Computed values

| Crystal | Space group | Functional | Remark | Formation energy [eV per atom] | observed |
|---|---|---|---|---|---|
| Au₂CuP | P4/mmm, no. 123 | DFT-PBEsol | - | 0.2 | - |
| Ni2CrAl3O8 | R-3m | DFT-HSE06 | doubtful: it includes the strain energy of another functional's geometry | -2.6 | - |
| InBPSb | P222₁, no. 17 | SCAN | doubtful: it includes the strain energy of another functional's geometry | 0.2 | - |
| Sr₄CaZn | P4/mmm, no. 123 | DFT-PBEsol | - | 0.0 | - |
| NaZr2Cl6 | P-31m | SevenNet-0 (machine-learned potential) | - | -1.7 | - |
| NbGe₂ | Pnma, no. 62 | SOGGA | doubtful: it includes the strain energy of another functional's geometry | -0.4 | NbGe2 (hexagonal, P6222): formation enthalpy = -87.1 kJ/mol (298 K, derived from disproportionation temperature and thermodynamic data) |
| CuInSbS₄ | Imma, no. 74 | DFT-r2SCAN | - | -0.5 | - |
| Al4P3Bi | I-42m | SOGGA11 | - | -0.5 | - |
| Ta₂Sn₃Se₁₀ | P3̄m1, no. 164 | rev-vdW-DF2 | - | -0.5 | - |
| Hf₂V₃Co | R3̄m, no. 166 | DFT (LDA) | doubtful: it includes the strain energy of another functional's geometry | -0.2 | - |
| Pb6CdS7 | I4/mmm | DFT-PBEsol | - | -0.5 | - |
| Zr₂In | Cmcm, no. 63 | MACE-MPA-0 (machine-learned potential) | - | -0.2 | - |
| CoGaGe | Pnma, no. 62 | BEEF-vdW | - | -0.1 | - |
| Y₂TiPd₆ | P6/mmm, no. 191 | MACE-MPA-0 (machine-learned potential) | - | -0.5 | - |
| K2ThF6 | P-62m | DFT-r2SCAN | - | -3.9 | - |
| CO₂ | Pa3̄, no. 205 | DFT-HSE06 | doubtful: it includes the strain energy of another functional's geometry | -1.3 | - |
| Ta₂RuCo₃Ni₂ | Cmmm, no. 65 | DFT-r2SCAN | - | -0.2 | - |
| NbRuMo₄ | Cmmm, no. 65 | DFT-HSE06 | - | 0.0 | - |
| BiSbSTe2 | Imm2 | DFT-PBEsol | - | 0.0 | - |
| Au₂CdGeS₃Se | Cm, no. 8 | PET-OMat-S (machine-learned potential) | - | -0.2 | - |
| Co3AuSn6 | R-3m | r2SCAN+rVV10 | - | 0.0 | - |
| WNi₈ | I4/mmm, no. 139 | DFT-PBEsol | - | -0.1 | - |
| Cu₂CdSiTe₄ | Ama2, no. 40 | DFT-HSE06 | - | -0.3 | - |
| PbGe₁₄Si | P3m1, no. 156 | DFT-PBEsol | - | 0.1 | - |
| Cs2FeH4 | I4/mmm | DFT-r2SCAN | doubtful: it includes the strain energy of another functional's geometry | -0.1 | - |
| Fe₂Co₅Zn | I4/mmm, no. 139 | DFT-r2SCAN | - | -0.1 | - |
| TiNbCo₅Pt | Pmm2, no. 25 | DFT-r2SCAN | - | -0.2 | - |
| Ga₇P₅Sb₂ | R3m, no. 160 | DFT-r2SCAN | - | -0.4 | - |
| BaGe₂P₂ | R3̄m, no. 166 | rev-vdW-DF2 | - | -0.4 | - |
| Cs₃SbO₄ | Imm2, no. 44 | PBEsol+D3 | doubtful: it includes the strain energy of another functional's geometry | -1.7 | - |
| Ni3B | I-42m | MACE-MPA-0 (machine-learned potential) | - | -0.2 | Ni3B (orthorhombic, Pnma): formation enthalpy = -88.9 kJ/mol (298 K) |
| LaNi2C4 | I41/amd | DFT-PBEsol | - | 0.6 | - |